First-principles data

compound, system, theory, remark, result
Ir(CH2CHCH2)2 on Ir(211), -, RPBE//rev-vdW-DF2, the same calculation in rev-vdW-DF2 missed its lab check, "ΔE_f (vs. Ir(s), CH4(g), H2(g)) 5.30 eV"
fluorine-on-oxygen substitutional defect in amorphous indium-gallium-zinc oxide (In:Ga:Zn molar ratio of 4:1:1), "relative to half a molecule each of F2 and O2, electron chemical potential at the CBM, O site originally bonded to In at 2.11, 2.11 and 2.11 Å", HSE06, a learned potential made the glass; not checked against measurements; one site in one model; may include the glass's own relaxation; in a larger cell the conduction band may take its electrons, formation energy of the defect in the -1 charge state 0.76 eV
substitutional Cl on the O site in amorphous Ga-Zn-O (Ga:Zn = 1:5), "n-type limit (E_F at the CBM), chemical potentials set by ½Cl2 and ½O2, original first shell of the O site: Ga at 1.84 Å, Zn at 1.96, 2.06 and 2.15 Å", HSE06 (relaxed in HSE06), a learned potential made the glass; not checked against measurements; one site in one model, formation energy of the defect in the +1 charge state 2.07 eV
"CH2N/RuSi(110) (CsCl-type, Ru/Si-terminated)", -, r2SCAN+rVV10//rev-vdW-DF2, the same calculation in rev-vdW-DF2 missed its lab check, E_f [CH4(g)/NH3(g)/H2(g) reference] 1.18 eV
BHOCH(CH2N(CH3)2)(CH3)* on Ni(111), -, optB88-vdW//rev-vdW-DF2, the same calculation in rev-vdW-DF2 missed its lab check, "formation energy w.r.t. BH3(g), H2O(g), CH4(g), NH3(g) and H2(g) 0.97 eV"
Mo(cyclo[C(CHCH3)CHCHCHCH]) adspecies on the (110) surface of molybdenum, -, RPBE//rev-vdW-DF2, the same calculation in rev-vdW-DF2 missed its lab check, "ΔE_f (vs. Mo(s), CH4(g), H2(g)) 8.41 eV"
nitrogen-on-oxygen substitutional defect in amorphous indium-gallium-zinc oxide (In:Ga:Zn molar ratio of 3:1:2), "at an O site originally bonded to Zn at 1.94 Å, Ga at 1.95 Å, Zn at 2.06 Å, In at 2.24 Å, Fermi level at the conduction band minimum, against ½N2 and ½O2", r2SCAN, "a learned potential made the glass; not checked against measurements, and a related check on crystals missed; one site in one model; may include the glass's own relaxation", formation energy of the defect in the +1 charge state 4.85 eV; formation energy of the defect in the -1 charge state 3.71 eV
Cu(cyclo[CH2CH2CHCHCH2CHCHCH])(hfac) adsorbed on Al-terminated θ-CuAl2(001), hfac: hexafluoroacetylacetonate, RPBE//rev-vdW-DF2, "the same calculation in rev-vdW-DF2 missed its lab check; a pose with a barely broken bond is lower; some starts fell apart, so it may be short-lived", E_f [Cu(s)/CH4(g)/H2O(g)/HF(g)/H2(g) references] 20.10 eV
atomic C adsorbed on Al/Sc-terminated Al3Sc(111) precovered with 13.8 Al per nm², 1.16 nm² cell, RPBE//rev-vdW-DF2, the same calculation in rev-vdW-DF2 missed its lab check on clean surfaces, formation energy referenced to gas-phase CH4 and H2 1.80 eV
interstitial O in amorphous In-Ga oxide (In:Ga = 3:1), "at a site where it rests at charge 0 as a peroxide ion, with O bonded to Ga at 2.07 Å, In at 2.25 Å, In at 2.61 Å, and O bonded to In at 2.05 Å, In at 2.19 Å, Fermi level at the conduction band minimum, against ½O2", HISS, "a learned potential made the glass; not checked against measurements, and a related check on crystals missed; one site in one model", formation energy of the defect in the 0 charge state 0.93 eV; formation energy of the defect in the -2 charge state -1.09 eV
O_i in a-In-Ga-Zn-O (In:Ga:Zn = 1:1:4), "at a site where it rests at charge 0 as a peroxide ion, with O bonded to Zn at 1.94 Å, Zn at 2.02 Å, Zn at 2.26 Å, and O bonded to In at 2.11 Å, In at 2.19 Å, Fermi level at the conduction band minimum, against ½O2", DD-PBE0, "a learned potential made the glass; not checked against measurements, and a related check on crystals missed; a single hole may be bound too weakly; one site in one model", formation energy of the defect in the -1 charge state 0.41 eV
CH3CHCH on the Co/Si-terminated (100) surface of CoSi, -, optB88-vdW//rev-vdW-DF2, the same calculation in rev-vdW-DF2 missed its lab check, formation energy referenced to gas-phase CH4 and H2 1.82 eV